Simulation summary

formula	space group	method	remark	bulk modulus [GPa]
CaIr2BP	I4mm, no. 107	PET-OMat-S (machine-learned potential)	-	79
Ta5Co	C2/m, no. 12	PET-OMat-S (machine-learned potential)	-	195
Cd2Be2S3Se	Amm2, no. 38	PET-OMAD-S (machine-learned potential)	-	71
Mo3V	Cmcm, no. 63	MACE-MPA-0 (machine-learned potential)	-	294
Lu4P3Sb	Cmmm	PET-OMat-S (machine-learned potential)	-	81
CaAg2SiS4	I222, no. 23	HISS	-	48
InAl4P5	R3m, no. 160	GFN1-xTB (tight binding)	-	69
Mg3PBrI2	Pm, no. 6	GGA-PBEsol	-	18
ZnLaPtAu	R3m, no. 160	GGA-PBEsol	-	101
LaPtIn3	I4mm	PET-OMAD-S (machine-learned potential)	doubtful: it relaxed to a cell whose proportions differ from the given one's by over 8%	72
MgCdAt4	I4_1/a, no. 88	PET-MAD-S 1.6+D3(BJ) (machine-learned potential)	-	14
VSiC2	Pmn21	MACE-MPA-0 (machine-learned potential)	-	166
La2Zn2GeSn	P-6m2	r²SCAN	-	71
BeTlAlSe4	I-4, no. 82	BEEF-vdW	-	36
Y6SnGeC2	Fm-3m	HISS	-	91
Ga2Al2As3Sb	Cmm2	LDA	-	70
CaPdAuAg	I-4m2	GGA-PBEsol	-	99
IrCuGa4	P4/mmm, no. 123	PET-OMAD-S (machine-learned potential)	-	108
barium hexafluorotitanate (BaTiF6)	Fm-3m, no. 225	vdW-DF-cx	-	49
Al3As3Si3SeS2	P31m, no. 157	PBEsol+D3(BJ)	-	42
Zr3TiAg4In4	P-43m	GGA-PBEsol	-	102
Ti4TaAg3Al2	P4mm	MACE-MPA-0 (machine-learned potential)	-	132
CaMg2N2O8	P-3, no. 147	MACE-MPA-0 (machine-learned potential)	-	71
Zn6TiO8	Fm-3m	optPBE-vdW	-	141
In5N3P2	R-3m, no. 166	r²SCAN	-	127
Ag3Si	Pmm2, no. 25	PET-MAD-S 1.6 (machine-learned potential)	-	97
BaAg2HfSe2S2	C2, no. 5	r²SCAN	-	34
cupric oxide (CuO)	P4_2/mmc, no. 131	GGA-PBEsol	-	167
ReMo3S4Se2Te2	P3m1	rVV10	-	51
Ti6Ru2ZnCd3	I4mm	MACE-MPA-0 (machine-learned potential)	doubtful: it relaxed to a cell whose proportions differ from the given one's by over 8%	106
AlGaAsSb	R3m, no. 160	PET-OMAD-S (machine-learned potential)	-	54
CsRbPdH4	Pmmm, no. 47	GGA-PBEsol	-	14